Calculated properties

According to LAK, an N vacancy in a stack of amorphous HfO2 between TiN(001) electrodes (4.2 Å inside the electrode from interface 1, at a site bonded to 6 Ti, 8.6×10¹³ per cm²) (remark: one site in one model; only its sign was checked against measurements) has a Δφbn (positive if EWF rises) of 0.01 eV.
According to DFT (PBEsol), a TiN(111)/orthorhombic Hf0.5Zr0.5O2/TiN(111) heterostructure with one N atom replaced by O (1.2 Å inside the electrode from interface 1, at a site bonded to 6 Ti, 6.3×10¹³ per cm²) (remark: one site in one model; the oxide holds a little charge at the Fermi level; only its sign was checked against measurements) has a Δφbn (positive if EWF rises) of 0.01 eV.
According to HSE06 hybrid DFT, interstitial O in a stack of amorphous HfO2 sandwiched between TaN(001) electrodes (1.9 Å from the electrode's outer plane at interface 2, 8.0×10¹³ per cm²) (remark: one site in one model; includes a wider rearrangement of the stack; only its sign was checked against measurements) has a Δφbn (positive if EWF rises) of -0.13 eV.
According to LAK, interstitial H in a stack of monoclinic HfO2(001) sandwiched between TaC(001) electrodes (1.9 Å from the electrode's outer plane at interface 1, 7.5×10¹³ per cm²) (remark: one site in one model; only its sign was checked against measurements) has a Δφbn (positive if EWF rises) of 0.13 eV.